| crystal | symmetry | case | theory | remark | result |
|---|---|---|---|---|---|
| low-density amorphous InGaZnO₄ (4.75 g/cm³) | - | O atom (neighbours Zn at 1.83 Å (which has 3 O), Ga at 1.88 Å (4 O), In at 2.08 Å (4 O); 3.21 Å from the defect) at an O vacancy (charge +2; the missing O was bonded to 2 In and 1 Zn; nearest metals Zn at 2.4 Å, Zn at 2.8 Å, In at 2.9 Å, Ga at 3.9 Å and Zn at 4.0 Å) | HSE06 ΔSCF on r2SCAN geometries | not checked against measurements; a learned potential made the glass; includes a lasting rearrangement of the glass; without the cell's charged background, about 0.2 eV higher per unit of positive charge | ΔE_B(O 1s) with respect to the pristine-film O average 0.54 eV |
| α-quartz silica | P3₂21, no. 154 | (Hf_Si + Oᵢ) complex, charge 0, atom: O with 1 O at 1.54 Å, 1 Hf at 2.05 Å and 1 Si at 2.08 Å, part of the defect | r2SCAN ΔSCF | such values missed their lab check; less sure, as charge may have moved towards the hole | O 1s core-level shift (CLS) referenced to the ideal bulk crystal 0.53 eV; final-state contribution to the O 1s core-level shift relative to the perfect crystal -1.08 eV |